Computed values

The (110) surface of Ag2HgGeSeS3 in Cm (ending in half a plane of Hg over Se, from the bulk band edges) was studied in hybrid DFT (HSE06), where its ionization potential equals 5.89 eV.
The P_S defect in 1T-zirconium(IV) sulfide was studied in DD-RSH-CAM, where its transition level above valence band (+3/-1) equals 0.96 eV and its transition level below conduction band (+3/-1) equals 0.94 eV.
Within r²SCAN with HSE06 band edges, Ba on Pd's site in BaPdTeO6 in P312 (remark: further charges may be stable) is found to have an emission width at 300 K (electron capture at charge -1) of 0.55 eV.
N on O's site in 2H-CuScO2 in P63/mmc was studied in r²SCAN with HSE06 band edges (remark: further charges may be stable), where its transition level above valence band (0/-1) equals 0.80 eV and its transition level below conduction band (0/-1) equals 2.86 eV.
Within DFT (r2SCAN), the BaSn2O3(110) surface in C2/c, No. 15 (top layer O, then 2 Sn, O and Ba2O2) is found to have a surface energy of 0.45 J/m².
Within r²SCAN with HSE06 band edges, the Re_C defect in 4H-carborundum (Wyckoff position 2a at (0, 0, 0.19), chemical potentials most favourable to the defect) (remark: further charges may be stable) is found to have a formation energy with Fermi level at valence band top (charge +3) of 5.25 eV, a formation energy with Fermi level at valence band top (charge +2) of 5.66 eV, a formation energy with Fermi level at valence band top (charge +1) of 6.56 eV, a formation energy with Fermi level at valence band top (charge 0) of 8.50 eV and a formation energy with Fermi level at valence band top (charge -1) of 11.04 eV.
Na hopping between interstitial positions in stannic oxide (SnO2) in P42/mnm, No. 136 (rutile, singly positive) was studied in hybrid DFT (HSE06), where its migration barrier (along [0 0 1]) equals 0.24 eV.
N on S's site in Ga4SnS7 in Pc (site 2a at 0.22 0.24 0.93) was studied in r²SCAN with HSE06 band edges (remark: further charges may be stable), where its zero phonon line (electron capture at charge 0) equals 2.47 eV, its relaxation energy (electron capture at charge 0) equals 0.61 eV, its mean phonon energy (electron capture at charge 0) equals 34 meV, its lower bound on the Huang Rhys factor (electron capture at charge 0) equals 18.1, its classical barrier to nonradiative capture (electron capture at charge 0) equals 1.41 eV and its emission peak if radiative (electron capture at charge 0) equals 1.86 eV.
Within hybrid DFT (HSE06), the H_i defect in Ba3Sn2O7 in I4/mmm, No. 139 (remark: further charges may be stable) is found to have a transition level above valence band (+1/-1) of 3.50 eV and a transition level below conduction band (+1/-1) of 0.04 eV.
The F_Te defect in La2Ag2O2TeSe in P4mm, No. 99 was studied in hybrid DFT (HSE06) (remark: further charges may be stable), where its transition level above valence band (+1/-1) equals 0.88 eV and its transition level below conduction band (+1/-1) equals 1.17 eV.
Within r²SCAN with HSE06 band edges, the Cl_i defect in Sr2(CN2)Cl2 in C2/m, No. 12 (remark: further charges may be stable) is found to have a zero phonon line (electron capture at charge 0) of 4.32 eV, a relaxation energy (electron capture at charge 0) of 0.87 eV, a mean phonon energy (electron capture at charge 0) of 54 meV, a lower bound on the Huang Rhys factor (electron capture at charge 0) of 16.3, a classical barrier to nonradiative capture (electron capture at charge 0) of 3.39 eV and an emission peak if radiative (electron capture at charge 0) of 3.44 eV.
The C_O defect in barium orthovanadate (Ba3V2O8) in R-3m, No. 166 (6c site (0, 0, 0.33)) was studied in hybrid DFT (HSE06), where its transition level above valence band (-1/-2) equals 3.90 eV and its transition level below conduction band (-1/-2) equals 1.49 eV.